First-principles data

According to rev-vdW-DF2, Co(CH2CHCH2)* on Co/Si-terminated CoSi(100) with Si* preadsorbed at 15.4 nm⁻² (simulation cell of 1.17 nm² in the surface plane) (remark: the surface itself rearranges; the layer rearranges into a higher form than its reference, and a lower one may exist) has a closest Co(ads)–Si(surf) contact of 2.18 angstrom, a closest C(ads)–Si(surf) contact of 1.91 angstrom, a maximum Co-C bond length within the adsorbate of 2.12 angstrom, a maximum C-H bond length within the adsorbate of 1.10 angstrom and a r_max(C–C), adsorbate-internal bonds of 1.51 angstrom.
At the LAK ΔSCF on r²SCAN geometries level, a Ga atom (with a share of the trapped electrons; neighbours O at 1.84, 1.90 and 2.01 Å; nearest metal Zn at 2.54 Å; 1.53 Å from the defect) at an O vacancy (charge 0; the missing O was bonded to 1 In, 1 Ga and 1 Zn; nearest metals Ga at 1.5 Å, Zn at 1.6 Å, In at 2.1 Å, In at 3.2 Å and In at 3.4 Å) in amorphous In-Ga-Zn oxide (In:Ga:Zn = 4:2:3) (remark: not checked against measurements; a learned potential made the glass) shows a core-electron binding energy shift ΔCEBE of Ga 2p from the Ga mean in the defect-free film of -0.20 eV.
According to r²SCAN+rVV10, the 12-cation-layer α-Al2O3(10-10) slab (corundum, R-3c) in vacuum (H2O adsorbed on both surfaces at 9 per 62 Å² each, indexed to lattice parameters 4.8, 4.8 and 13.0 Å) (remark: not checked against measurements) has a mean bond distance from surface O to its 3 nearest-neighbor cations of 1.87 angstrom, an avg. Bader charge of surface O (CN = 3) of -1.63 e, an average M–OH bond length for surface OH coordinated to 1 cation of 1.85 angstrom, an average Bader charge of surface OH bonded to 1 cation of -0.77 e, a mean d(M–OH) for surface OH bonded to 2 cations of 1.87 angstrom and a mean Bader charge of surface μ_2-OH of -0.85 e.
According to transition-state theory with Eckart tunneling on PW6B95-D3(BJ)//ωB97X-D3(BJ), Si(CH3)4 + OH → Si(CH2)(CH3)3 + H2O (abstraction, gas phase) has a log10 k at 100 °C (high-pressure limit, k in cm³ molecule⁻¹ s⁻¹) of -10.8, a log10 k at 200 °C (high-pressure limit, k in cm³ molecule⁻¹ s⁻¹) of -11.0, a log10 k at 300 °C (high-pressure limit, k in cm³ molecule⁻¹ s⁻¹) of -11.1 and a log10 k at 400 °C (high-pressure limit, k in cm³ molecule⁻¹ s⁻¹) of -11.2.
According to r²SCAN, Zr-for-Al substitution at the Σ5 (210)[001] symmetric tilt grain boundary in NiAl of CsCl type (most stable site, solute coverage of 1 atom per 0.73 nm²) has a d_min(Zr-Ni) at the Zr solute of 2.56 angstrom, a d_min(Zr-Al) at the Zr solute of 2.93 angstrom, a Bader partial charge of the Zr impurity atom of 1.47 e and an atomic volume of the Zr solute (Voronoi) of 15.0 Å^3.
At the r²SCAN ΔSCF on r²SCAN+rVV10 geometries level, a C atom (in C5H7O; bonded to 2 C, and to Si of the surface) of reacted acetylacetone (enol) (split into C5H7O (on Si) and OH (on Si)) on bare Si(100) p(2×2) surface with tilted dimers (adsorbed at a surface density of 0.85 × 10¹⁴ per cm²) (remark: not checked against measurements; other products may be lower; less sure, as electrons probably drifted into a level that the hole pulls down) shows a C 1s core-level shift relative to C bonded to O and 2 C in gas-phase Hacac (heavy-atom neighbors at 1.31, 1.38 and 1.49 Å) of -3.74 eV and a final-state (screening) part of the C 1s shift (relative to C bonded to O and 2 C in gaseous Hacac, 1.31, 1.38 and 1.49 Å from its heavy neighbours) of -3.67 eV.
According to RPBE ΔSCF on r²SCAN+rVV10 geometries, a C atom (in C2H5; bonded to 2 H and C, and to 3 Mo of the surface; one of 2 alike) of the adsorbed product of the step ZnEt* → Zn* + Et* (earlier: ZnEt2 dissociates at its bond to Et) on bare Mo(110) slab (adsorbed at a surface density of 0.89 × 10¹⁴ per cm²) (remark: not checked against measurements; the product may have lower forms) has a ΔEB(C 1s) relative to C bonded to 3 H and C in ZnEt2(g), after adding the adsorbate-free surface's work function Φ of -1.23 eV.
According to r²SCAN, an O atom (bonded to 2 In and 3 Zn at 2.07 to 2.60 Å) in amorphous In-Zn oxide (In:Zn = 1:2) (defect-free, quenched sample 1) (remark: such values missed their lab check; a learned potential made the glass) has an oxygen-17 quadrupolar coupling C_Q of -2.65 MHz and an electric field gradient asymmetry parameter of 0.80.
At the r²SCAN+rVV10 level, the reaction O-H* + Ru(PhEt)(Et-chd) → O-Ru(Et-chd)(PhEt·H)* (Ru(PhEt)(Et-chd) = (1-ethyl-1,4-cyclohexadiene)(ethylbenzene)ruthenium) on hydroxylated monoclinic ZrO2(-111), with 4.5 bridging OH per nm² (1.33 nm² cell) shows a H-C distance of the bond formed in the reaction, in the product geometry of 1.18 angstrom and a Ru-O distance of the bond formed in the reaction, in the product geometry of 2.22 angstrom.
At the PBEsol on HSE06 geometries level, aluminum on the titanium site (Al(Ti)) in antiferrodistortive TiSrO3 (charge 0, spin 1/2, about C1 symmetry, nucleus: O with 1 Al at 1.92 Å, 1 Ti at 2.16 Å and 3 Sr at 2.75 to 2.81 Å, with the most spin) (remark: this charge is never the stable one; some of the distortion may be the host's own) shows an a_iso(¹⁷O) of -15.7 MHz, a ¹⁷O anisotropic HFCC A_aniso (A∥ = A_iso + 2A_aniso) of -59.7 MHz, a ¹⁷O CQ of -6.16 MHz and an integrated spin magnetization in the atom's Voronoi volume of 0.406 electrons.
According to transition-state theory on ωB97M-V//r²SCAN+rVV10, the reaction O-H* + HfI4 → O-HfI3* + HI on a-SiO2 (4.1 OH/nm²) (supercell area 1.45 nm², p_gas = 10 Pa) (remark: r2SCAN+rVV10 missed its lab check on sticking probabilities; one patch of a glass that a learned potential made; the slab has a lower form) has a log10 of the rate constant of the reverse reaction in s⁻¹ at 250 °C of 10.0 and a log10 of the reaction probability at 250 °C of 0.0.
At the LAK on r²SCAN geometries level, an O atom (bonded to 1 In, 1 Ga and 2 Zn at 1.93 to 2.26 Å) in amorphous InGaZnO4 generated with a cooling rate of 3 K/ps (pristine structure from quench run 2) (remark: such values missed their lab check; a learned potential made the glass) shows an oxygen-17 quadrupolar coupling C_Q of 1.55 MHz.